Simulation summary

Task: estimate the r²SCAN+rVV10 result for Fm-3m NbN(100) on Pm-3m CsBr(110), fit 2.
Answer: closest atomic contact across the interface 3.08 Å and interfacial dipole shift 0.993 eV

Task: estimate the r²SCAN+rVV10 with HSE06 band edges result for monoclinic SrAl₄O₇(001) on a tetragonal CdZnTe₂(100) [zincblende (110)] substrate.
Answer: E_v(film) - E_v(substrate) -2.36 eV and E_c(film) - E_c(substrate) 1.71 eV

Q: What does r²SCAN+rVV10 give for the tetragonal Sn(100)/B2 TbMg(100) interface?
A: The work of interfacial separation is 2.38 J m-2, the closest atomic contact across the interface is 2.96 Å and the work function difference (film minus the substrate) is 1.17 eV.

Task: estimate the r²SCAN+rVV10 with HSE06 band edges result for F-43m ZnSe(110) on Fm-3m K2O(110), fit 3.
Answer: E_v(film) - E_v(substrate) -0.263 eV and E_c(film) - E_c(substrate) -1.14 eV